First-principles data

- clean Rh(111), O atom (bonded to Mo) of intact adsorbed MoOCl4, surface coverage 1.01 nm⁻²: r2SCAN on r2SCAN+rVV10 geometries (remark: at best metastable, as a reacted form is lower; a charge-transfer final state, so the main line may lie higher) Bader charge of O (with the core hole, counting its charge) -0.56 e, adsorbate's gain of Bader electrons with the core hole (which overstates the charge transfer) 0.95
- bixbyite indium sesquioxide in Ia-3, cubic, Hf_In-Zn_In pair, charge 0, on the In site with 6 O at 2.13 to 2.23 Å and the In site with 6 O at 2.18 Å, atom: O with 1 Hf at 2.12 Å, 2 In at 2.13 to 2.19 Å and 1 Zn at 2.24 Å, 2.1 Å from the defect: r²SCAN Bader charge of O (ground state) -1.31 e, change in the Bader charge of O (from the perfect crystal) -0.02 e
- Si0.5Ge0.5(100) passivated with OH on the Si end and H on the Ge end of every dimer, switching sides from one dimer to the next in the row, surface O atom (bonded to H, and to Al of the adsorbate; accepting an H bond from O; 0.9 Å above the adsorbate-free surface's top heavy atom) beside reacted AlEt3 (split into C4H11AlO (with OH from the slab, with no bond to the surface) and C2H5 (on Si)), surface coverage 0.82 nm⁻²: r2SCAN on r2SCAN+rVV10 geometries (remark: one random arrangement of the alloy; other products may be lower) Bader charge of O (ground state) -1.46 e, Bader charge of O (with the core hole, counting its charge) -0.88 e
- bare TiO2 anatase (101) surface, surface O atom (bonded to 3 Ti, and to Mo of the adsorbate; 0.1 Å below the adsorbate-free surface's top heavy atom) beside intact adsorbed MoF6, surface coverage 0.86 nm⁻²: r2SCAN on r2SCAN+rVV10 geometries (remark: at best metastable, as a reacted form is lower) Bader charge of O (ground state) -1.18 e, Bader charge of O (with the core hole, counting its charge) -0.78 e
- ordered Hf0.5Zr0.5O2 in Pc, monoclinic, La_Hf-Ti_Hf pair, polar o-phase, (001) planes stacked Hf/Zr/Hf/Zr, q = -1: r²SCAN Bader charge of O (one atom 1.0 Å from the defect's centre) -1.21 e, Bader charge of O (one atom 2.3 Å from the defect's centre) -1.30 e, Bader charge of O (mean over 2 atoms 2.5 Å from the defect's centre) -1.30 e, Bader charge of O (one atom 2.6 Å from the defect's centre) -1.31 e, Bader charge of O (one atom 2.8 Å from the defect's centre) -1.30 e, Bader charge of O (mean over 2 atoms 3.1 Å from the defect's centre) -1.34 e
- clean Co(0001), O atom (in C4O4W; bonded to C; one of 3 alike) of the adsorbed product of the step W(CO)5* → W(CO)4* + CO* (earlier: W(CO)6 dissociates at its bond to CO), surface coverage 1.19 nm⁻²: r2SCAN on r2SCAN+rVV10 geometries (remark: the product may have lower forms) Bader charge of O (ground state) -1.11 e, range of the initial-state O 1s shifts over the like atoms (highest less lowest) 0.38 eV
- monoclinic ZrO2 in P21/c, Sc on Zr's site next to Sc on Zr's site, charge 0, atom: O with 1 O at 1.48 Å and 2 Sc at 2.10 to 2.26 Å, 2.1 Å from the defect: r²SCAN Bader charge of O (ground state) -0.70 e, change in the Bader charge of O (from the perfect crystal) 0.60 e
- sinoite (disilicon dinitride oxide), V_N, charge +3, atom: O with 3 Si at 1.76 to 1.93 Å, 4.6 Å from the defect: r²SCAN (remark: metastable, as the same atoms form a lower defect; a lower, rearranged state exists) Bader charge of O (ground state) -1.66 e, change in the Bader charge of O (from the perfect crystal) -0.02 e
- hydroxylated monoclinic HfO2(001), with 7.6 bridging OH per nm², surface O atom (bonded to 2 Hf, and to Hf of the adsorbate; 0.1 Å below the adsorbate-free surface's top heavy atom) beside the adsorbed product of the step O-H* + (O)2HfCl2* → (O)3HfCl* + HCl (earlier: HfCl4 binds at O-H and loses Cl as HCl, then the grafted group loses Cl as HCl to another O-H), coverage 0.95 per nm²: r2SCAN on r2SCAN+rVV10 geometries (remark: the product may have lower forms) Bader charge of O (ground state) -1.28 e, Bader charge of O (with the core hole, counting its charge) -0.78 e
- chlorinated α-Al2O3(0001) (5.1 terminal Cl/nm², 5.1 bridging OH/nm²), surface O atom (bonded to 3 Al, and to Si of the adsorbate; 2.8 Å below the adsorbate-free surface's top heavy atom; one of 2 alike) beside the adsorbed product of the step O-H* + SiH2(NEt2)2 → O-SiH2(NEt2)* + HNEt2, surface coverage 0.73 nm⁻²: r2SCAN on r2SCAN+rVV10 geometries (remark: the product may have lower forms) Bader charge of O (ground state) -1.68 e, Bader charge of O (with the core hole, counting its charge) -0.98 e, range of the initial-state O 1s shifts over the like atoms (highest less lowest) 0.09 eV
- tantalum mononitride in P-6m2, hexagonal, decohesion at a (10-10) layer of oxygen atoms substituting for nitrogen, WC-type structure, 2.95 O per nm² or 1 per 4 primitive cells of the plane, neutral cell, cut between atomic planes 1.70 Å apart, with N outermost on one side and Ta on the other, with O on the relaxed surface after cleaving, on the side cut with N outermost: r²SCAN (remark: r2SCAN probably overstates the clean faces' magnetism) Bader charge of O -1.30 e, shortest O-Ta distance 2.192 Å, height of O above the outermost host atom 0.01 Å
- fluorinated bixbyite Y2O3(111) surface (3.1 bridging F/nm²), O atom (in ClMoO2; bonded to Mo, and to Y of the surface) of reacted MoO2Cl2 (split into ClMoO2 (on O and Y) and Cl (on Y)), surface coverage 0.52 nm⁻²: r2SCAN on r2SCAN+rVV10 geometries (remark: other products may be lower) Bader charge of O (ground state) -0.90 e
- pristine β-Si3N4(0001), O atom (bonded to C; one of 3 alike) of intact adsorbed W(CO)6, surface coverage 0.67 nm⁻²: r2SCAN on r2SCAN+rVV10 geometries (remark: the surface is metastable, as it has a lower form) Bader charge of O (ground state) -1.15 e, Bader charge of O (with the core hole, counting its charge) -0.70 e, adsorbate's gain of Bader electrons with the core hole (which overstates the charge transfer) 0.34
- hydroxylated hexagonal La2O3(0001), with 10.0 OH per nm², surface O atom (bonded to 3 La, and to Al of the adsorbate; 0.7 Å below the adsorbate-free surface's top heavy atom) beside the adsorbed product of the step O-AlMe(OiPr)* + H2O → O-Al(OH)(OiPr)* + CH4 (earlier: AlMe2(OiPr) monomer binds at O-H and loses Me as CH4), coverage 0.83 per nm²: r2SCAN on r2SCAN+rVV10 geometries (remark: one of several forms of this termination; the surface is metastable, as it has a lower form; the product may have lower forms) Bader charge of O (ground state) -1.52 e
- amorphous SiO2 with 4.1 OH groups/nm², surface O atom (bonded to Si, and to Al of the adsorbate; 0.4 Å below the adsorbate-free surface's top heavy atom) beside the adsorbed product of the step O-H* + (O)2AlMe* → (O)3Al* + CH4 (earlier: AlMe3 monomer binds at O-H and loses Me as CH4, then the grafted group loses Me as CH4 to another O-H), surface coverage 0.69 nm⁻²: r2SCAN on r2SCAN+rVV10 geometries (remark: one small patch, and a learned potential made the glass; the surface is metastable, as it has a lower form; the product may have lower forms) Bader charge of O (ground state) -1.60 e, Bader charge of O (with the core hole, counting its charge) -0.87 e
- monoclinic gallia, Hf_Ga-O_i pair, net charge -1, at the Ga lattice position having 6 O atoms 1.94 to 2.07 Å away: r²SCAN Bader charge of O (one atom 1.0 Å from the defect's centre) -1.27 e, Bader charge of O (mean over 2 atoms 1.9 Å from the defect's centre) -1.29 e, Bader charge of Ga (mean over 2 atoms 2.3 Å from the defect's centre) 1.95 e, Bader charge of O (one atom 2.4 Å from the defect's centre) -1.33 e, Bader charge of O (one atom 2.6 Å from the defect's centre) -1.31 e, Bader charge of O (one atom 2.8 Å from the defect's centre) -1.31 e
- clean Ni(111), O atom (in CO; bonded to C) of the adsorbed product of the step CoCp(CO)2 → Co(C5H5)(CO)* + CO*, surface coverage 1.20 nm⁻²: r2SCAN on r2SCAN+rVV10 geometries (remark: the product may have lower forms) Bader charge of O (ground state) -1.11 e, Bader charge of O (with the core hole, counting its charge) -0.73 e, adsorbate's gain of Bader electrons with the core hole (which overstates the charge transfer) 0.94
- GaN(10-10), with one OH on each top Ga and one H on each top N, surface O atom (bonded to H and Ga, and to Hf of the adsorbate; donating an H bond to O; level with the adsorbate-free surface's top heavy atom) beside reacted Hf(NMe2)4 (split into C6H18HfN3 (on O) and C2H7N (with H from the slab, with no bond to the surface)), coverage 1.01 per nm²: r2SCAN on r2SCAN+rVV10 geometries (remark: other products may be lower) Bader charge of O (ground state) -1.33 e, Bader charge of O (with the core hole, counting its charge) -0.84 e
- excess oxygen atom in a-NbN, in one cell, at the highest saddle of the easiest endless path, with nearby atoms Nb 2.09, Nb 2.13, Nb 2.21, Nb 2.29, Nb 2.36 Å away: r²SCAN (remark: a learned potential made the glass) Bader charge of O -1.34 e, rough partial volume of O 9.3 Å³, largest displacement of a host atom (one of N) 2.16 Å
- zircon-type hafnium orthosilicate, Al_Si-H_i pair, in the q = 0 charge state: r²SCAN Bader charge of O (one atom 0.9 Å from the defect's centre) -1.43 e, Bader charge of O (one atom 1.9 Å from the defect's centre) -1.43 e, Bader charge of O (one atom 2.1 Å from the defect's centre) -1.43 e, Bader charge of O (one atom 2.6 Å from the defect's centre, the lower in value of 2 sorts there) -1.50 e, Bader charge of O (one atom 2.6 Å from the defect's centre, the higher in value of 2 sorts there) -1.43 e, Bader charge of O (one atom 2.7 Å from the defect's centre) -1.48 e
- hydroxylated (0001) surface of wurtzite ZnO with 5.6 bridging OH groups per nm², surface O atom (bonded to H and Zn, and to Si of the adsorbate; donating an H bond to O; 0.6 Å above the adsorbate-free surface's top heavy atom) beside intact adsorbed SiH2I2, surface coverage 0.92 nm⁻²: r2SCAN on r2SCAN+rVV10 geometries (remark: the slab has an unscreened polarization field; at best metastable, as a reacted form is lower; a bond of the surface opens) Bader charge of O (ground state) -1.49 e, Bader charge of O (with the core hole, counting its charge) -0.92 e
- clean Pt(111), O atom (in C3NiO3; bonded to C; O-C 1.13 Å) of the adsorbed product of the step Ni(CO)4 → Ni(CO)3* + CO*, surface coverage 0.94 nm⁻²: r2SCAN on r2SCAN+rVV10 geometries (remark: the program warned about the relaxation's electronic state; the product may have lower forms) Bader charge of O (ground state) -1.10 e
- clean (110) surface of GaAs, O atom (bonded to 2 O) of intact adsorbed O3, surface coverage 0.74 nm⁻²: r2SCAN on r2SCAN+rVV10 geometries (remark: at best metastable, as a reacted form is lower; a bond of the surface opens; less sure, as electrons probably drifted into a level that the hole pulls down) Bader charge of O (with the core hole, counting its charge) -0.07 e, adsorbate's gain of Bader electrons with the core hole (which overstates the charge transfer) 0.76
- rhombohedral perovskite lanthanum aluminum oxide, Si_Al-V_O pair, charge +1, atom: O with 1 Si at 1.83 Å, 1 Al at 1.99 Å and 4 La at 2.58 to 2.80 Å, 1.8 Å from the defect: r²SCAN Bader charge of O (ground state) -1.57 e, change in the Bader charge of O (from the perfect crystal) -0.02 e